decomposition of adsorbed CH₂OH to adsorbed CH₂ and adsorbed OH on Si/Ti-terminated Ti₅Si₃(0001) was studied in r2SCAN+rVV10//rev-vdW-DF2 (remark: not checked against measurements; run without spin, with rev-vdW-DF2's change with spin added; the program warned about an electronic state), where its reaction energy (each species adsorbed separately) equals -2.19 eV. wz-GaN:Mg,Hf with 16.7% Mg and 16.7% Hf as percentages of all cation sites (stress-free, Ga₃₂Mg₈Hf₈N₄₈ SQS supercell, one configuration) was studied in HSE06 (remark: not checked against measurements), where its static permittivity perpendicular to c (at fixed strain) equals 9.91 and its static permittivity along c (at fixed strain) equals 12.19. Within LDA, Pca21-phase HfO₂ in which Si fills adjacent cation planes normal to a in turn, on 12.5% of the cation sites (no applied stress or strain, modeled with a Hf₂₈Si₄O₆₄ cell) is found to have a mean static permittivity (at fixed strain) of 21.9, a static permittivity along the long axis a (at fixed strain) of 18.4, a static permittivity along b (at fixed strain) of 23.3 and a static permittivity along the polar axis c (at fixed strain) of 24.1. Within ωB97M-V//ωB97X-D3(BJ), the gas-phase dissociative ionization e⁻ + SnMe(OMe)2 → Sn(OMe)2 + CH3⁺ + 2 e⁻ (remark: not checked against measurements) is found to have a thermochemical threshold energy at 0 K of 10.52 eV. Within rev-vdW-DF2, the elementary step Al(C₂H₅)₂F* + * → Al(C₂H₅)₂* + F* on RuAl(100) with Al termination (remark: this method puts whole depositions too far uphill) is found to have a reaction energy (each species adsorbed separately) of 0.79 eV. the appearance of O⁺ from gaseous NiO(OH) under electron impact (co-products: Ni(OH) + 2 e⁻) was studied in ωB97M-V//ωB97X-D3(BJ) (remark: not checked against measurements), where its thermochemical threshold energy at 0 K equals 17.48 eV. Within DD-PBE0 on HSE06 geometries, a pair made of N incorporated on the C sublattice and a Si monovacancy (NC–VSi) in 3C-carborundum (3C polytype, charge 0, spin 3/2, about C3v symmetry, nucleus: C with 3 Si at 1.84 Å, with the most spin, mean of 3 alike) (remark: a state with opposed spins is lower; not HSE06's ground state) is found to have an isotropic ¹³C hyperfine coupling a of 33.2 MHz, an axial ¹³C hyperfine coupling b (A∥ = a + 2b) of 21.1 MHz and a net spin on the atom (in its Voronoi cell) of 0.745 electrons. A surface O atom (bonded to H and Si, and to Zr of the adsorbate; level with the adsorbate-free surface's top heavy atom) beside the adsorbed product of the step O-Zr(NMe2)3* + NH3 → O-Zr(NH2)(NMe2)2* + HNMe2 (earlier: Zr(NMe2)4 binds at O-H and loses NMe2 as HNMe2) on α-cristobalite SiO2(101) with 4.9 single silanols per nm² (coverage 0.61 per nm²) was studied in PBEsol ΔSCF on r2SCAN+rVV10 geometries (remark: its lab check passed, but had no case like this; the product may have lower forms), where its core-level O 1s binding energy (from the vacuum level of the adsorbate-free surface, calibrated to one measured line) equals 538.84 eV and its core-level O 1s binding-energy shift (relative to the substrate's own line) equals 0.90 eV.